DFT results

We ran PET-OMat-S (machine-learned potential) on MnZnO$_2$ (#26) (under biaxial strain of -1% in the (001) plane) and found that its energy relative to the unstrained structure is 1.300 meV per atom and its mean in-plane stress σ$_∥$ (positive = tensile) is -1.584 GPa.
We ran PET-OMat-S (machine-learned potential) on WTi$_3$O$_8$ (#12) (under biaxial strain of +2% in the (001) plane) and found that its energy relative to the unstrained structure is 7.750 meV per atom and its mean in-plane stress σ$_∥$ (positive = tensile) is 5.635 GPa.
We ran DFT-PBEsol on δ-molybdenum mononitride (#186) (-1% [0001] uniaxial strain) and found that its energy relative to the unstrained structure is 2.094 meV per atom and its uniaxial tensile stress (negative in compression) is -6.431 GPa.
When La$_2$YAl$_3$O$_9$ (#123) (under biaxial strain of -0.75% in the (001) plane) is calculated with DFT-PBE, the energy relative to the unstrained structure is 1.448 meV per atom and the mean in-plane stress σ$_∥$ (positive = tensile) is -2.914 GPa.